First-principles data

the reaction MoCl4* + SiH3* → MoCl3* + SiH3Cl* on Si-terminated Mo3Si(110) / harmonic transition-state theory on rev-vdW-DF2 (remark: this method missed its lab check on barriers) / log₁₀(k_1/s⁻¹), forward step, per site with θ = 1 for each adsorbed reactant, T = 200 °C: 4.7 / log₁₀(k_1/s⁻¹), forward step, per site with θ = 1 for each adsorbed reactant, T = 300 °C: 6.1 / log₁₀(k_1/s⁻¹), forward step, per site with θ = 1 for each adsorbed reactant, T = 400 °C: 7.1 / log₁₀(k_−1/s⁻¹), reverse step, per site with θ = 1 for each reacting adsorbate, T = 300 °C: 1.2